First-principles data

At the GGA-PBEsol level, HgAg2SiSTe3 (#8) shows a CBM effective mass of 0.09 m_e. According to GGA-PBEsol, WMoB (#127) has a B_0 of 329 GPa. At the PET-OMat-S (machine-learned potential) level, B2 ScAg (-0.5% (001) biaxial strain) (remark: without LO-TO splitting) shows a top zone-centre optical mode of 160 1/cm. According to WC, Ag2LiMg3 (#123) has a V/N of 18.3 Å³ per atom. At the GGA-PBEsol level, CsCl-type TiRh (remark: doubtful: the cell is unstable against strain in DFT) shows a C11 of 163.0 GPa, a C12 of 229.3 GPa and a C44 of 67.35 GPa. At the DD-PBE0 level, AlSr2BaO4F (#140) (-2.4% (110) biaxial strain) shows a theoretical bandgap energy of 7.30 eV. According to r2SCAN meta-GGA, Cu2AgRu (#10) (+3.6% (001) biaxial strain) has a density of states N(E) averaged over approximately E_F ± 0.2 eV of 0.492 states/eV per atom, an average band velocity magnitude at E_F of 4.752 10⁵ m/s, a strain energy per atom of 35.12 meV per atom and a mean biaxial stress (tension positive) of 10.50 GPa. At the r2SCAN meta-GGA level, Co2Ru4NbTi (#25) shows a density of states N(E) averaged over approximately E_F ± 0.2 eV of 1.110 states/eV per atom. According to rVV10, C18H12N4 (#2) (under 1.5 GPa pressure) has a CBM effective mass of 0.86 m_e. According to vdW-DF-C09, GaIrNbLi (#216) has a lowest optical-branch frequency at the BZ center (negative for an imaginary mode) of 181.6 1/cm. According to GGA-PBEsol, MnHf4 (#72) (+1% equibiaxial strain in (001), other strain components zero) (remark: doubtful) has a magnetic moment per atom of 0.13 μB per atom. At the r2SCAN meta-GGA level, ordered PbS0.25Se0.5Te0.25 (#160) (30% unlike-species pairs, R3m ordering) shows a relative energy vs. the R3m ordering with 20% heteroatomic pairs of 0.092 meV per atom. According to PET-OMat-S (machine-learned potential), FeRuBa2O6 (#225) (-1.5% [111] uniaxial strain) has a V/N of 13.2 Å³ per atom. According to GGA-PBEsol, NiPt4Fe5 (#47) has a density of states N(E) averaged over approximately E_F ± 0.2 eV of 0.648 states/eV per atom, a spin polarization around the Fermi energy of -35.07 % and a highest spin moment of any atom of 2.879 Bohr magnetons. At the HSE06 hybrid DFT level, InCdLiSe3 (#8) (+3% (010) biaxial strain) shows a theoretical direct gap E_g,dir of 1.843 eV, a hole effective mass (harmonic mean over directions) of 0.470 m_e, a strain energy per atom of 9.873 meV per atom and a mean biaxial stress (tension positive) of 1.889 GPa. At the GGA-PBEsol level, CuCaOTe (#129) (remark: doubtful) shows a density of states N(E) averaged over approximately E_F ± 0.2 eV of 0.727 states/eV per atom.